tetragonal Ba2DyUO6 (space group I4/m) | r²SCAN+U (remark: 4f levels left out) | E_hull 0.0 meV/atom | D_calc 7.77 g cm⁻³ | net magnetic moment excluding 4f moments 0.00 μB per formula unit
triclinic RbBa2MnCl8 (space group P-1) | r²SCAN+U+rVV10 | E_hull 70 meV/atom | D_calc 3.29 g cm⁻³